First-principles data

According to r2SCAN+D3(BJ), C<sub>10</sub>H<sub>10</sub>Br<sub>4</sub> (space group #14) has a shortest distance from Br to its first shell of neighbours of 1.992 Å and a longest distance from Br to its first shell of neighbours of 1.999 Å. At the r2SCAN+rVV10 level, Nb4 S1 Te9 Zr1 (space group #8) shows a volume of 27.4 Å³ per atom. According to PET-OMat-S (machine-learned potential), Hf2 N6 V3 Zr1 (space group #189) has a lowest optical phonon at the zone centre (negative if imaginary) of 156.9 cm⁻¹. At the PET-OMAD-S+D3(BJ) (machine-learned potential) level, Al5 As2 Ga1 P4 (space group #8) shows a volume of 20.6 Å³ per atom. At the PBEsol level, Fe1 Mn3 Ni4 (space group #123) (remark: doubtful) shows a magnetocrystalline anisotropy (positive for an easy axis) of 0.000 meV/atom and a magnetocrystalline anisotropy per volume (positive for an easy axis) of 0.000 MJ/m³. At the BLYP level, Ag1 Cd2 Cu3 S8 Si2 (space group #5) shows a calculated smallest direct gap of 0.766 eV. At the TM level, Pd1 Pt1 Si2 (space group #160) shows a formation energy of -0.39 eV per atom. According to revTPSS, Mn2AgSnSe4 (space group I-42m) (remark: doubtful: it includes the strain energy of another functional's geometry) has a formation energy of -0.28 eV per atom. According to PBEsol, Ge4 S3 Se3 Sn2 (space group #8) has a volume of 22.3 Å³ per atom. At the HSE12 level, Co2Ga2Sn (space group P-3m1) (remark: without LO-TO splitting) shows a highest zone-center phonon frequency of 271 cm⁻¹. At the PET-OMat-S (machine-learned potential) level, Ca1 Co1 Ga2 Mg1 (space group #123) shows a formation energy of -0.24 eV per atom. At the HSE06+D3(BJ) level, C<sub>4</sub>H<sub>10</sub>N<sub>2</sub>Se<sub>4</sub> (space group #14) shows a formation energy of -0.03 eV per atom. According to r2SCAN, Ag1 Au1 Co1 Cu1 Sn4 (space group #8) has a calculated band gap of 0.00 eV. At the PBEsol level, Ce2 O2 S1 (space group #164) ((0001) biaxial strain, ε = +1%) (remark: doubtful: the smearing may have much effect on the result) shows a net magnetic moment of 0.40 μB per atom. According to PET-OMat-S (machine-learned potential), Cd5 S1 Se1 Te3 (space group #8) has a bulk modulus of 39 GPa. At the HSE03 level, PuTl3 (space group Pm-3m) shows a net magnetic moment of 0.00 μB per atom. At the HSE06 level, Ir1 K1 S2 (space group #166) shows a calculated band gap of 2.32 eV. At the HSE06 level, C3 Ge3 Si4 (space group #8) ((100) biaxial strain, ε = +1.5%) shows a volume of 14.5 Å³ per atom. At the r2SCAN level, monoclinic HfO<sub>2</sub> (sheared by +4.5% between the [010] and [001] axes) shows an energy relative to the unstrained cell of 7.515 meV/atom and a shear stress of 4.652 GPa. According to r2SCAN+D3(BJ), Br2 Ga1 I1 (space group #12) (6 GPa) has a lattice constant a of 11.52 Å, a lattice constant b of 6.913 Å, a lattice constant c of 6.734 Å, a density of 5.204 g/cm³, a mean distance to the nearest neighbour of 2.338 Å and a shortest distance from Ga to its first shell of neighbours of 2.250 Å. At the HSE12 level, O3 Pb1 Ru1 (space group #62) (8 GPa) shows a net magnetic moment of 0.40 μB per atom. At the MACE-MPA-0 (machine-learned potential) level, Co1 Ni1 Ta1 (space group #63) shows a formation energy of -0.27 eV per atom. According to SevenNet-l3i5 (machine-learned potential), Cu12 W1 (space group #204) has an elastic constant C11 of 228.0 GPa, an elastic constant C12 of 109.6 GPa and an elastic constant C44 of -25.88 GPa. According to r2SCAN+rVV10+SOC, Cd2HfZrN4 (space group Cmmm) (remark: doubtful: it includes the strain energy of another functional's geometry) has an energy relative to the P2/m order of 215.3 meV/atom.